RhSnTe [P21/c], (110) surface, 8.8 Å film | HSE06 (remark: doubtful: it includes the strain energy of another functional's geometry) | surface energy: 1.1 J/m2